First-principles data

Na3Pb2USe6 (space group C2/m) was studied in r²SCAN+rVV10, where its hole mass (at 3° from a) equals 0.58 m_e, its hole mass (along b) equals 0.62 m_e and its hole mass (at 3° from the normal to the ab plane) equals 4.7 m_e.
Within r2SCAN, PuWB4 (space group Pbam) is found to have a resistivity times mean free path along worst axis of 344 ×10⁻¹⁶ Ω m².
Within r2SCAN, RbEr(SeO3)Cl2 (space group P21/c) is found to have an elastic constant (C11) of 103 GPa, an elastic constant (C12) of 26.0 GPa, an elastic constant (C13) of 10.1 GPa, an elastic constant (C22) of 100 GPa, an elastic constant (C23) of 7.4 GPa and an elastic constant (C33) of 31.0 GPa.
Ba2CrO4 (space group P21/m) was studied in r²SCAN+U, where its net moment equals 0.00 μB per atom.
Rb2TlVOF5 (space group I4mm) was studied in r²SCAN+SOC, where its spin magnetisation equals 0.06 T.
NaBePO4 (space group I-4) was studied in r2SCAN, where its theoretical least direct gap equals 6.67 eV.
LiSr2PtO6 (space group P21/c) was studied in r2SCAN, where its theoretical band gap equals 0.00 eV.
Within r²SCAN+rVV10, Zn2(O2)F4 (space group C2/m) is found to have a volume of 12.7 Å³ per atom.
Within r²SCAN+rVV10, FrTl3Br4 (space group Cmmm) is found to have a distance to the next valence band of 0.33 eV.
Ni5Cu3 (space group Cmmm) was studied in r2SCAN, where its net moment equals 0.34 μB per atom.
Ag2HgGeSe3S (space group Cm) was studied in r²SCAN+rVV10 shifted to the HSE06 gap, where its refractive index at 589 nm (along b) equals 3.02, its refractive index at 589 nm (nearly perpendicular to the bc plane) equals 3.10 and its refractive index at 589 nm (at 4° from c) equals 3.36.
Within r2SCAN, Mg5HfIr6 (space group Cmmm) is found to have a reflectance (450 nm) of 50 %, a reflectance (550 nm) of 52 %, a reflectance (633 nm) of 52 % and a reflectance (650 nm) of 51 %.
Within r2SCAN, Pd5InBi2 (space group I4/mmm) is found to have an interband ε2 (3 eV) of 11 and an interband ε2 (5 eV) of 7.6.
CH4FrN3 (space group Pnma) was studied in HSE06, where its theoretical band gap equals 5.03 eV.
Within r²SCAN shifted to the HSE06 gap, Cd3O2S (space group Cc) is found to have a theoretical onset above band gap of 0.04 eV, an onset of direct absorption at 10 per μm of 2.21 eV, a direct absorption at 589 nm of 9.5 per μm and an efficiency of an ideal solar cell 0.5 μm thick by direct absorption of 31.7 %.
SrMg2GaGe (space group I4mm) was studied in r2SCAN, where its nearest neighbours (Ga–Ge) equals 2.53 Å, its nearest neighbours (Mg–Ge) equals 2.78 Å and its nearest neighbours (Sr–Ge) equals 3.41 Å.
Within r²SCAN+rVV10, Fr2U3Se8 (space group C2/m) is found to have a net spin moment (with spin-orbit coupling) of 1.87 μB per formula unit.
Within r²SCAN+rVV10, C15H14Cl2 (space group P-1) is found to have an energy above hull of 257 meV/atom, a cohesive energy of 4.82 eV/atom and a density of 1.40 g/cm³.
Within r2SCAN, Yb2Sn (space group P63/mmc) (remark: metallic, and in good metals electrons carry most of the heat) is found to have a bulk over shear modulus of 1.52, a longitudinal sound speed of 3.03 km/s, a transverse sound speed of 1.79 km/s, a mean sound speed of 1.99 km/s, a Debye temperature of 195 K and a minimum lattice thermal conductivity of 0.40 W/(m K).
Within r²SCAN+U shifted to the HSE06 gap, CaMnTi(PO4)3 (space group Cc) is found to have a refractive index at long wavelengths of 1.79, an electronic permittivity of 3.21, a refractive index at 589 nm of 1.86, a birefringence at long wavelengths of 0.044, a birefringence at 589 nm of 0.065 and an onset of direct absorption at 1 per μm of 2.70 eV.
KTl2YCl6 (space group P21/c) was studied in r²SCAN+rVV10, where its nearest neighbours (Y–Cl) equals 2.63 Å, its nearest neighbours (K–Cl) equals 3.02 Å and its nearest neighbours (Tl–Cl) equals 3.09 Å.
Within r2SCAN, Pd8SbAs2 (space group C2/m) is found to have a quadrupole coupling size (As) of 32.2 MHz and a highest NQR line (As) of 16.5 MHz.
Within r2SCAN, CaAg3In3 (space group Pmmn) is found to have a plasma frequency of 4.73 eV, a rms Fermi velocity of 8.36 ×10⁵ m/s, a resistivity times mean free path of 19.4 ×10⁻¹⁶ Ω m², a lowest plasma frequency of 4.13 eV, a highest plasma frequency of 5.55 eV and a resistivity times mean free path along best axis of 14.0 ×10⁻¹⁶ Ω m².
Within r2SCAN, La2Tc2O9 (space group P-1) is found to have an electron mass (at 14° from a) of 5.9 m_e, an electron mass (at 9° from [011]) of 8.2 m_e and an electron mass (at 15° from [01−1]) of 17 m_e.